DFT results

- wurtzite gallium nitride (No. 186), copper-on-gallium substitution, charge -1, spin 1/2, about Cs symmetry, nucleus: Ga with 4 N at 1.90 to 1.96 Å, 3.17 Å from the atom with the most spin, mean of 2 alike: r2SCAN on HSE06 geometries (remark: the isotropic part lacks core polarization; in a test radical the isotropic part was over 25% off the all-electron value) gallium-69 contact hyperfine constant -9.13 MHz, b(⁶⁹Ga) (axial hf term, A∥ = a + 2b) 0.51 MHz
- monoclinic gallium(III) oxide, fluorine-on-oxygen substitution next to a carbon-on-oxygen substitution, charge 0, spin 1/2, on the O site with 3 Ga at a mean 1.91 Å and the O site with 3 Ga at a mean 1.87 Å, about C1 symmetry, nucleus: Ga with 1 C at 1.88 Å and 3 O at 1.92 to 1.99 Å, 1.88 Å from the atom with the most spin: DD-PBE0 on HSE06 geometries (remark: this charge is never the stable one; the isotropic part lacks core polarization) gallium-69 contact hyperfine constant -251 MHz, b(⁶⁹Ga) (axial hf term, A∥ = a + 2b) 7.38 MHz
- zinc-blende gallium arsenide, hydrogen interstitial next to a gallium monovacancy, charge -1, spin 1/2, about Cs symmetry, nucleus: Ga with 4 As at 2.43 to 2.47 Å, 2.43 Å from the atom with the most spin, mean of 2 alike: HSE06 (remark: probably depends on the cell's size; the isotropic part lacks core polarization) gallium-69 contact hyperfine constant -37.0 MHz, b(⁶⁹Ga) (axial hf term, A∥ = a + 2b) 1.59 MHz
- alpha-aluminum oxide (No. 167), gallium-on-aluminum substitution, charge -1, spin 1/2, about C3 symmetry, nucleus: Ga with 6 O at 2.00 to 2.26 Å, part of the defect and with the most spin: PBEsol on HSE06 geometries (remark: this charge is never the stable one; the isotropic part lacks core polarization) gallium-69 contact hyperfine constant 7688 MHz, b(⁶⁹Ga) (axial hf term, A∥ = a + 2b) 2.61 MHz
- InGaZnO4 (P2/m), vacancy of In, Ga and Zn ordered in rows, charge -1, spin 1, on the In site with 6 O at a mean 2.19 Å, about C2h symmetry, nucleus: Ga with 5 O at 1.87 to 2.17 Å, 3.7 Å from the atom with the most spin, mean of 4 alike: PBEsol on HSE06 geometries (remark: this charge is never the stable one; the isotropic part lacks core polarization) gallium-69 contact hyperfine constant -4.59 MHz, b(⁶⁹Ga) (axial hf term, A∥ = a + 2b) 0.13 MHz
- zinc-blende GaP (F-43m), O on P's site, charge 0, spin 1/2, about C3v symmetry, nucleus: Ga with 1 O at 2.00 Å and 3 P at 2.36 to 2.40 Å, 3.74 Å from the atom with the most spin, mean of 3 alike: HSE06 (remark: the isotropic part lacks core polarization) gallium-69 contact hyperfine constant 52.9 MHz, b(⁶⁹Ga) (axial hf term, A∥ = a + 2b) 5.70 MHz
- alpha-quartz silica, gallium-on-silicon substitution next to a carbon-on-silicon substitution, charge 0, spin 1/2, about C1 symmetry, nucleus: Ga with 4 O at 1.77 to 1.95 Å, part of the defect, 3.55 Å from the atom with the most spin: PBEsol on HSE06 geometries (remark: the isotropic part lacks core polarization) gallium-69 contact hyperfine constant 0.10 MHz, b(⁶⁹Ga) (axial hf term, A∥ = a + 2b) 0.37 MHz